Simulation summary

* hydroxylated α-cristobalite SiO₂(101) (single silanols, 4.9 OH/nm²), N atom (in a molecule with no bond to the surface; bonded to 2 C and Hf; one of 4 alike) of intact adsorbed Hf(NEtMe)4, coverage 0.61 per nm²: PBEsol ΔSCF on r2SCAN+rVV10 geometries (remark: not checked against measurements; at best metastable, as a reacted form is lower) E_B(N 1s) − E_B(N 1s of N bonded to 2 C and one Hf in gaseous TEMAH) 0.21 eV